First-principles data

When Al2Cu [I4/mmm] (+2% uniaxial deformation along [100]) is calculated with PET-MAD-S 1.6 (machine-learned potential), the elastic strain energy is 1.943 meV atom⁻¹ and the tension-positive uniaxial stress is 2.142 GPa. We ran PBEsol on Fe2PtNi9 [Cmmm] (-1.6% uniaxial deformation along [100]) and found that its longest Pt–X distance (X = first-shell neighbor) is 2.559 Å and its mean transverse strain ε_trans is 0.482 %.